Simulation summary

A (100) slab of FrK2NbO4 (space group I-42m) (d_slab = 6.5 Å) was studied in DFT (PBEsol), where its valence band maximum below the vacuum level equals 5.19 eV.

Within r2SCAN meta-GGA, Ga4Al3P2As5 (space group P1) is found to have a calculated widest band gap in the vicinity of the Fermi level of 1.774 eV and a calculated gap between the highest occupied and lowest unoccupied levels of 1.774 eV.

Sn substituting for Se (site 1 of 2) in epsilon-InSe (space group P-6m2) (1 in 16) was studied in optB88-vdW (remark: doubtful: it includes the strain energy of another functional's geometry), where its energy of substitution equals 2.46 eV.

A Sc_Nb center in Nb2GaC MAX phase (1 of 16 replaced) was studied in r2SCAN meta-GGA, where its mean density of states in a window of roughly ±0.4 eV centred on E_F equals 0.369 states/eV per atom.

Within DFT (PBEsol), a (100) slab of Y8ZnAl2 (space group C2/m) (d_slab = 8.8 Å) is found to have a mean density of states in a window of roughly ±0.2 eV centred on E_F of 1.262 states/eV per atom.

Within DFT (PBEsol), a Ru_Pt center in PtN2 (space group Pa-3) (1 of 8 replaced) (remark: doubtful) is found to have an energy of substitution of 1.02 eV.

A (010) slab of Ba2ZnNAs (space group P21/m) (d_slab = 8.3 Å) was studied in PET-MAD-S 1.6 (machine-learned potential), where its γ_surf equals 0.76 J/m².

Within r2SCAN meta-GGA, CaY2Au2AgIn3 (space group Imm2) is found to have an enthalpy of formation of -0.74 eV per atom.